First-principles data

crystal & space group & case & functional & remark & result \\
\hline
NiRh & I41/amd, No. 141 & neutral nickel-site vacancy (VNi), 36-site supercell & r²SCAN & - & density of states within about 0.4 eV of the Fermi level 1.546 states/eV per atom \\
Zr2WTi2C5 & R-3m & Si substituting for C (next to 6 Ti), 1 in 20 & GGA-PBEsol & - & density of states within about 0.4 eV of the Fermi level 0.272 states/eV per atom \\
IrYAsO & P4/nmm, No. 129 & neutral iridium-site vacancy (VIr), 32-site supercell & GGA-PBEsol & - & density of states within about 0.4 eV of the Fermi level 0.308 states/eV per atom \\
Cu5Ru & C2/m, No. 12 & neutral copper-site vacancy (VCu) (next to 12 Cu), 30-site supercell & r²SCAN & - & density of states within about 0.4 eV of the Fermi level 0.515 states/eV per atom \\
Zr3Mg & Pmmn, No. 59 & neutral magnesium-site vacancy (VMg), 32-site supercell & r2SCAN-L & - & density of states within about 0.4 eV of the Fermi level 1.187 states/eV per atom \\
V3GaC & Cmcm & Si substituting for C, 1 in 6 & optPBE-vdW & - & density of states within about 0.4 eV of the Fermi level 0.727 states/eV per atom \\
manganese mononitride (MnN) & I4/mmm, No. 139 & substitutional gold on the manganese site (AuMn), 1/16 substitution & HSE & doubtful: the cell isn't fully relaxed & density of states within about 0.4 eV of the Fermi level 0.207 states/eV per atom; spin polarisation near the Fermi level 8.38 %; net spin moment of the cell 4.351 μB; largest spin moment on one atom 3.780 μB \\
Co7Hf4Ge6 & Im-3m, No. 229 & - & r²SCAN & - & density of states within about 0.4 eV of the Fermi level 0.488 states/eV per atom \\
SnAl3Hf12 & P4/mmm, No. 123 & neutral hafnium-site vacancy (VHf) (site 1 of 5), 32-site supercell & r²SCAN & - & density of states within about 0.4 eV of the Fermi level 0.794 states/eV per atom \\
Ta2PbBaO6 & Cmmm, No. 65 & substitutional nitrogen on the oxygen site (NO) (6-fold site), 1/18 substitution & vdW-DF2 & - & density of states within about 0.4 eV of the Fermi level 0.363 states/eV per atom \\
GaIr3Y2 & P63/mmc, No. 194 & - & r²SCAN & - & density of states within about 0.4 eV of the Fermi level 0.579 states/eV per atom \\
MgRuAs & Pnma & Sn substituting for As, 1 in 8 & GGA-PBEsol & - & density of states within about 0.4 eV of the Fermi level 0.429 states/eV per atom \\